tetragonal Rh₂V₅Ta (space group P4̄m2, No. 115); MACE-MPA-0 (machine-learned potential); lowest optical phonon frequency at Γ (imaginary shown as negative) 95.30 1/cm
ThCr2Si2-type Ni₂LaAs₂; HSE06; lowest optical phonon frequency at Γ (imaginary shown as negative) 46.38 1/cm
cubic PtTiSi (space group F4̄3m, No. 216); r2SCAN; lowest optical phonon frequency at Γ (imaginary shown as negative) 256.7 1/cm; κl,avg (300 K) 29.51 W m-1 K-1; orientation-averaged phonon thermal conductivity at room temperature for isotopically pure material 30.94 W m-1 K-1
tetragonal Nb₂S (space group P4/nmm, No. 129), +3% uniaxial deformation along [110], cell otherwise fixed; GFN1-xTB (tight binding) (remark: doubtful: it relaxed to a cell whose proportions differ from the given one's by over 8%); lowest optical phonon frequency at Γ (imaginary shown as negative) -43.82 1/cm
hexagonal MoWS₂Se₂ (space group P6̄m2, No. 187); GFN1-xTB (tight binding) (remark: doubtful: it relaxed to a cell whose proportions differ from the given one's by over 8%); lowest optical phonon frequency at Γ (imaginary shown as negative) 20.17 1/cm
cubic Mg₄SrK (space group F4̄3m, No. 216); PBEsol; lowest optical phonon frequency at Γ (imaginary shown as negative) 104.1 1/cm; EPC constant λ 0.374; electron mean free path λ (300 K) 8.303 nm
LaIr2B2N (space group I4/mmm); LDA; lowest optical phonon frequency at Γ (imaginary shown as negative) 107.1 1/cm
monoclinic ZnHgCd₂Se₄ (space group Cm, No. 8), (001) in-plane biaxial strain of +1.6%; r2SCAN; lowest optical phonon frequency at Γ (imaginary shown as negative) 25.97 1/cm
orthorhombic Pt₂Ta (space group Cmcm, No. 63), uniaxial [100] strain of +1.5%; MACE-MPA-0 (machine-learned potential); lowest optical phonon frequency at Γ (imaginary shown as negative) 48.44 1/cm
tetragonal TiSn₂O₄ (space group P4₂/mbc, No. 135); r2SCAN; lowest optical phonon frequency at Γ (imaginary shown as negative) 41.00 1/cm
hexagonal Ti₅Mg (space group P6̄m2, No. 187), 15 GPa; PET-OMAD-S (machine-learned potential); lowest optical phonon frequency at Γ (imaginary shown as negative) 27.61 1/cm
orthorhombic InNi₂Zn (space group Pmm2, No. 25), in the unit cell of ZnPt₂In; HSEsol; lowest optical phonon frequency at Γ (imaginary shown as negative) 42.03 1/cm
trigonal AlGa₂InSb₄ (space group P3m1, No. 156); PBEsol; lowest optical phonon frequency at Γ (imaginary shown as negative) 29.92 1/cm
cubic CoGe₂ (space group Fm3̄m, No. 225); MACE-MPA-0 (machine-learned potential); lowest optical phonon frequency at Γ (imaginary shown as negative) 182.0 1/cm
Li2TlAsBr6 (space group R-3); HSE06; lowest optical phonon frequency at Γ (imaginary shown as negative) 25.57 1/cm
hexagonal CaSi₂ (space group P6/mmm, No. 191), in the unit cell of BaSi₂; HSE06; lowest optical phonon frequency at Γ (imaginary shown as negative) -208.4 1/cm
Mg2CdZnO4 (space group R-3m); PET-OMat-S (machine-learned potential); lowest optical phonon frequency at Γ (imaginary shown as negative) 85.33 1/cm; κl,avg (300 K) 5.627 W m-1 K-1; in-plane (⊥ c) lattice thermal conductivity at room temperature 6.465 W m-1 K-1; c-axis component of the lattice thermal conductivity tensor at room temperature 3.951 W m-1 K-1; orientation-averaged phonon thermal conductivity at room temperature for isotopically pure material 5.721 W m-1 K-1
cubic VAu₃Se₄ (space group P4̄3m, No. 215), (110) in-plane biaxial strain of -0.75%; PET-MAD-S 1.6 (machine-learned potential); lowest optical phonon frequency at Γ (imaginary shown as negative) 20.63 1/cm
trigonal ordered PbGe₀.₅Sn₀.₅ (space group P3m1, No. 156), (0001) in-plane biaxial strain of -2.4%; r2SCAN; lowest optical phonon frequency at Γ (imaginary shown as negative) 19.61 1/cm
monoclinic AlScCs₂Te₄ (space group C2, No. 5), +3% biaxial (001) strain at constant perpendicular cell length; r2SCAN; lowest optical phonon frequency at Γ (imaginary shown as negative) 17.37 1/cm; direction-averaged optical dielectric constant 4.076; directionally averaged long-wavelength refractive index 2.019
TaCr2 (space group Fd-3m); r2SCAN; lowest optical phonon frequency at Γ (imaginary shown as negative) 154.8 1/cm
rhombohedral In₂AlLaO₆ (space group R3̄, No. 148); optPBE-vdW; lowest optical phonon frequency at Γ (imaginary shown as negative) 103.6 1/cm
orthorhombic AuAgO₂ (space group Pmmm, No. 47); PBEsol; lowest optical phonon frequency at Γ (imaginary shown as negative) 69.31 1/cm
orthorhombic CuRh₂V (space group Ama2, No. 40); PBEsol; lowest optical phonon frequency at Γ (imaginary shown as negative) 89.63 1/cm; EPC constant λ 0.224; electron mean free path λ (300 K) 6.200 nm
rhombohedral Al₃Ga₄InSb₈ (space group R3m, No. 160); r2SCAN; lowest optical phonon frequency at Γ (imaginary shown as negative) 23.88 1/cm; κl,avg (300 K) 17.38 W m-1 K-1; in-plane (⊥ c) lattice thermal conductivity at room temperature 20.28 W m-1 K-1; c-axis component of the lattice thermal conductivity tensor at room temperature 11.58 W m-1 K-1; orientation-averaged phonon thermal conductivity at room temperature for isotopically pure material 17.69 W m-1 K-1
TaAuCu (space group P-6m2); EAM (force field); lowest optical phonon frequency at Γ (imaginary shown as negative) -46.01 1/cm
Mn2CoZn (space group P4mm), -0.75% biaxial strain in the (100) plane; PET-OMat-S (machine-learned potential); lowest optical phonon frequency at Γ (imaginary shown as negative) 176.9 1/cm
orthorhombic Zn₂CdSe₂Te (space group Cmc2₁, No. 36); PET-OMAD-S+D3(BJ) (machine-learned potential); lowest optical phonon frequency at Γ (imaginary shown as negative) 34.59 1/cm; κl,avg (300 K) 4.407 W m-1 K-1; orientation-averaged phonon thermal conductivity at room temperature for isotopically pure material 4.491 W m-1 K-1
InScAl6N8 (space group P3m1); PET-MAD-S 1.6 (machine-learned potential); lowest optical phonon frequency at Γ (imaginary shown as negative) 56.95 1/cm; κl,avg (300 K) 66.33 W m-1 K-1; in-plane (⊥ c) lattice thermal conductivity at room temperature 92.02 W m-1 K-1; c-axis component of the lattice thermal conductivity tensor at room temperature 14.94 W m-1 K-1; orientation-averaged phonon thermal conductivity at room temperature for isotopically pure material 66.46 W m-1 K-1
monoclinic Pb₂Cd₂AsP₂Sb (space group C2, No. 5); PET-OMat-S (machine-learned potential); lowest optical phonon frequency at Γ (imaginary shown as negative) 38.34 1/cm
monoclinic Sr₄AsI₅ (space group C2/m, No. 12); PET-OMat-S (machine-learned potential); lowest optical phonon frequency at Γ (imaginary shown as negative) 27.42 1/cm
rhombohedral LiIn₄I₅ (space group R3̄m, No. 166); PBEsol; lowest optical phonon frequency at Γ (imaginary shown as negative) 25.25 1/cm